DFT results

## Ni impurity at the (11-23) symmetric tilt boundary with [1-100] tilt axis in hexagonal close-packed Ru, most favorable segregation site, 1 solute per 0.83 nm²
r²SCAN results
distance from the Ni solute to the nearest Ru atom: 2.43 Å
q_Bader of the Ni solute: -0.01 e
Hirshfeld magnetic moment on the Ni solute atom: 0.00 Bohr magnetons
V_Voronoi of the Ni solute: 13.8 Å^3